Simulation summary

DD-PBE0 on HSE06 geometries gives Te on O's site in monoclinic HfO2 in P21/c (charge +1, spin 1/2, on the O site with 3 Hf at a mean 2.08 Å, about C1 symmetry, nucleus: Hf with 6 O at 2.02 to 2.26 Å and 1 Te at 2.93 Å, 2.93 Å from the atom with the most spin) (remark: this charge is never the stable one; the isotropic part lacks core polarization) an isotropic ¹⁷⁷Hf hyperfine coupling a of 13.0 MHz and an axial ¹⁷⁷Hf hyperfine coupling b (A∥ = a + 2b) of 1.81 MHz.
DD-PBE0 on HSE06 geometries gives the complex formed by N substituting for O and P substituting for Si ($\mathrm{N_{O}}$–$\mathrm{P_{Si}}$) in tetragonal HfSiO$_4$ in I4$_1$/amd, tetragonal (charge +1, spin 1/2, about Cs symmetry, nucleus: Hf with 7 O at 2.07 to 2.29 Å and 1 N at 2.24 Å, 2.24 Å from the atom with the most spin) (remark: the isotropic part lacks core polarization) an isotropic ¹⁷⁷Hf hyperfine coupling a of -18.8 MHz and an axial ¹⁷⁷Hf hyperfine coupling b (A∥ = a + 2b) of -1.16 MHz.